Calculated properties

When Nb$_{2}$Pd$_{3}$ (Immm) (-3% uniaxial deformation along [010]) is calculated with DFT (PBEsol), the softest optical mode frequency at q = 0 (negative if unstable) is 97.87 cm-1.
When ScBrI2 (C2/m) (at 3 GPa) is calculated with HSE06+D3, the computed E$_{gap}$ is 2.07 eV.
When Ag$_{5}$AuTi$_{2}$ (Cmmm) is calculated with HSE06 hybrid DFT, the computed E$_{gap}$ is 0.00 eV.
We ran PET-MAD-S 1.6 (machine-learned potential) on zinc aluminum telluride (ZnAl$_{2}$Te$_{4}$) (P$\bar{4}$2m) and found that its average lattice thermal conductivity at room temperature is 8.168 W m-1 K-1, its in-plane (⊥ c) lattice thermal conductivity at room temperature is 8.847 W m-1 K-1, its κ$_{L}$ along the c axis at room temperature is 6.810 W m-1 K-1 and its mean κ$_{lat}$ of the monoisotopic crystal at room temperature is 8.513 W m-1 K-1.
We ran DFT (PBEsol) on AcSBr (P4/nmm) (-2.4% uniaxial strain along [001]) and found that its ε$_{s}$ is 12.0.
When BaGe$_{4}$Ni$_{2}$Ru$_{2}$Sr (C222) is calculated with r2SCAN meta-GGA, the enthalpy of formation is -0.52 eV/atom.
When Cs$_{4}$Li$_{4}$SeTe$_{3}$ (I4mm) is calculated with DFT (PBEsol), the hole effective mass m$_{h}$* harmonically averaged over directions is 0.750 m_e, the Hill shear modulus is 10.22 GPa, the VRH Young's modulus is 25.60 GPa, the stiffness matrix element C11 is 40.24 GPa and the stiffness matrix element C12 is 2.06 GPa.
When AlAsGaIn$_{2}$N$_{3}$ (Pm) is calculated with r2SCAN-L, the DOS near E$_{F}$ (about ±0.4 eV) is 0.111 states/eV per atom.
We ran r2SCAN meta-GGA on BiCl$_{6}$KMg (P312) and found that its average volume per atom is 30.3 Å3/atom.
We ran HSE06 hybrid DFT on AlCuMg$_{2}$Se$_{4}$ (I$\bar{4}$2m) and found that its enthalpy of formation is -1.10 eV/atom.
We ran GW (G0W0@HSE06) on wurtzite beryllium oxide (P6$_{3}$mc) (+1% uniaxial deformation along [1$\bar{1}$00]) and found that its computed E$_{gap}$ is 11.13 eV. Experimentally, unstrained BeO (P63mc) has a band gap of 10.6 eV.
When GeO$_{6}$Sc$_{2}$Zn (P$\bar{3}$m1) is calculated with DFT-LDA (remark: doubtful: it includes the strain energy of another functional's geometry), the enthalpy of formation is -2.52 eV/atom.